Calculated properties

With r²SCAN+rVV10, we obtain for a neutral vacancy on the lead sublattice (V_Pb) in rock-salt PbSe (under lead-rich conditions) a unrelaxed formation energy of 2.36 eV and a change of net moment of 0.0 μB. With r2SCAN meta-GGA, we obtain for the (10-11) face of Au4LaCa2Sr (R-3m, No. 166) (terminated by a half-occupied layer of Sr over Au) a work function of 2.92 eV. Calculations on Al migration by the interstitial mechanism in HfZrO4 (Pc) (ordered ferroelectric, charge +3) with r2SCAN meta-GGA yield a migration barrier (along [1 0 0]) of 2.22 eV, a upper bound on the migration barrier (within the (0 1 0) plane) of 2.87 eV and a upper bound on the migration barrier (in all three dimensions) of 3.85 eV. Calculations on a random alloy of Sc0.733Ca0.267Si (Cmcm) with r2SCAN meta-GGA yield a volume of 19.4 Å³ per atom.